First-principles data

According to harmonic transition-state theory on RPBE//rev-vdW-DF2, conversion of the ring species cyclo[CH(O)CH2CH2CHCHCH]* to cyclo[CCH(O)CH2CH2CHCH]* with release of H* onto Ru(10-11) has a log10 of the forward rate coefficient in s⁻¹ at 200 °C of 9.2, a log10 of the forward rate coefficient in s⁻¹ at 300 °C of 9.9, a log10 of the forward rate coefficient in s⁻¹ at 400 °C of 10.4 and a common logarithm of the rate constant of the back reaction in s⁻¹ per site, at 300 °C and unit coverages of 7.9.

At the harmonic transition-state theory on optB88-vdW//rev-vdW-DF2 level, the reaction Mo(C6H6)* → Mo* + C6H6* on Mo(110) precovered with 4.5 CN per nm² (1.12 nm² cell) (remark: the same calculation in rev-vdW-DF2 missed its lab check on clean surfaces' barriers; the layer rearranges into a higher form than its reference, and a lower one may exist; only an estimate, as no saddle converged) shows a log10 of the forward rate coefficient in s⁻¹ at 200 °C of -12.3, a log10 of the forward rate coefficient in s⁻¹ at 300 °C of -7.9, a log10 of the forward rate coefficient in s⁻¹ at 400 °C of -4.8 and a common logarithm of the rate constant of the back reaction in s⁻¹ per site, at 300 °C and unit coverages of -2.7.